CuFeIBr3 (P1)
functional: r2SCAN+U+rVV10
mean spins with what they induce (Fe): 5 μB

fluorite-type cobalt(II) fluoride
functional: r2SCAN+U
mean spins with what they induce (Co): 3 μB

trigonal PbMgCoF6 (P-31c)
functional: r2SCAN+U
mean spins with what they induce (Co): 3 μB

triclinic Li2CoW2O8 (P-1)
functional: r2SCAN+U
mean spins with what they induce (Co): 3 μB